Computed values

Calculations on Zr5C2N3 (R-3m, #166) (+2.4% (0001) biaxial strain, out-of-plane dimension fixed) with DFT-PBEsol yield an average nearest-neighbor distance of 2.326 Å, a minimum first-shell coordination distance d_min of C of 2.327 Å and a longest C–X distance (X = first-shell neighbor) of 2.338 Å.

With DFT-PBE, we obtain for Cr3Si (Pm-3n, #223) (-3.6% (111) biaxial strain, out-of-plane dimension fixed) an average nearest-neighbor distance of 2.264 Å, a minimum first-shell coordination distance d_min of Cr of 2.204 Å and a longest Cr–X distance (X = first-shell neighbor) of 2.757 Å.

Calculations on a freestanding sheet of C (uniaxial strain εyy = -1%, y in-plane and ⊥ shortest lattice vector) with DFT-PBEsol yield an average nearest-neighbor distance of 1.408 Å, a thickness between the outermost atoms of 0.000 Å, a minimum first-shell coordination distance d_min of C of 1.408 Å, a longest C–X distance (X = first-shell neighbor) of 1.416 Å and a resulting in-plane strain in the transverse direction of 0.193 %.

Calculations on CoAuAg2 (Pmm2) (on the lattice of IrAuAg2) with DFT-PBE yield an average nearest-neighbor distance of 2.809 Å and a ⟨dNN⟩ (Co site, 12-fold coordination) of 2.875 Å.

Calculations on Mo2CoNiSi2 (R-3m, #166) (+2% (0001) biaxial strain, out-of-plane dimension fixed) with DFT-PBEsol yield an average nearest-neighbor distance of 2.381 Å, a minimum first-shell coordination distance d_min of Co of 2.399 Å and a longest Co–X distance (X = first-shell neighbor) of 2.459 Å.

With DFT (r2SCAN), we obtain for TiZr2Ta5Si4 (Cmm2, #35) (-3% [010] uniaxial strain, lateral dimensions fixed) an average nearest-neighbor distance of 2.610 Å, a minimum first-shell coordination distance d_min of Si of 2.552 Å and a longest Si–X distance (X = first-shell neighbor) of 2.668 Å.

With DFT-PBE, we obtain for a sheet of InSbSeTe2 (+6% biaxial strain in its plane) an average nearest-neighbor distance of 2.983 Å, a thickness between the outermost atoms of 6.507 Å, a minimum first-shell coordination distance d_min of Se of 2.897 Å and a longest Se–X distance (X = first-shell neighbor) of 2.897 Å.

Calculations on MoSeTe (P-6m2, #187) (+2% (0001) biaxial strain, out-of-plane dimension fixed) with rev-vdW-DF2 yield an average nearest-neighbor distance of 2.640 Å, a minimum first-shell coordination distance d_min of Te of 2.724 Å and a longest Te–X distance (X = first-shell neighbor) of 2.732 Å.

Calculations on SrTiO3 (Imma, #74) (at the lattice parameters of SrSnO3) with DFT-PBEsol yield an average nearest-neighbor distance of 2.187 Å and a ⟨dNN⟩ (Ti site, 6-fold coordination) of 2.026 Å.

With DFT-PBEsol, we obtain for Ba2MnCdO4 (P4/mmm, #123) (+2.4% (001) biaxial strain, out-of-plane dimension fixed) an average nearest-neighbor distance of 2.226 Å, a minimum first-shell coordination distance d_min of O of 1.911 Å and a longest O–X distance (X = first-shell neighbor) of 1.972 Å.

With DFT (r2SCAN), we obtain for HfSiO4 (P-6m2, #187) (+2% (10-10) biaxial strain, out-of-plane dimension fixed) an average nearest-neighbor distance of 1.715 Å, a minimum first-shell coordination distance d_min of O of 1.629 Å and a longest O–X distance (X = first-shell neighbor) of 1.969 Å.

Calculations on a freestanding sheet of MnGaAlS4 (uniaxially strained in-plane by +4.5%, normal to a shortest lattice vector, remaining dimensions unchanged) with DFT-PBE yield an average nearest-neighbor distance of 2.332 Å, a thickness between the outermost atoms of 9.006 Å, a minimum first-shell coordination distance d_min of Al of 2.205 Å and a longest Al–X distance (X = first-shell neighbor) of 2.390 Å.